Computed values

Crystal & Symmetry & Theory & Formation energy from the elements [eV/atom] \\
\hline
GaNi2Mg3La2 & Cm, no. 8 & r2SCAN & -0.33 \\
AlMgLa3Se7 & P6_3, no. 173 & r2SCAN+rVV10 & -1.96 \\
Cu2Li2NaO4 & C2/m, no. 12 & r2SCAN & -1.38 \\
CaCd4O5 & I4/m & r2SCAN & -1.66 \\
Al3LaBr12 & P3_121, no. 152 & r2SCAN+rVV10 & -1.50 \\
V4PbSe8 & C2/m, no. 12 & r2SCAN & -0.87 \\
Ti4Ge(PO4)6 & R3 & r2SCAN+U & -2.74 \\
Au3Sr2Ba3 & Cm, no. 8 & r2SCAN & -0.56 \\
Ru2Si & Cm & r2SCAN & -0.35 \\
InRh2CoSc4 & R-3m, no. 166 & r2SCAN & -0.68 \\
Sc4HfPd5 & P4/mmm & r2SCAN & -0.84 \\
Sr5PbTe6 & C2/m & r2SCAN+rVV10 & -1.77 \\
Ga2CuMg6 & P-62m, no. 189 & r2SCAN & -0.12 \\
ScNiNaF6 & P-31c, no. 163 & r2SCAN+U & -3.32 \\
InAu3Y2 & Fmmm, no. 69 & r2SCAN & -0.80 \\
PuAgKBr6 & P-31c, no. 163 & r2SCAN+rVV10 & -1.41 \\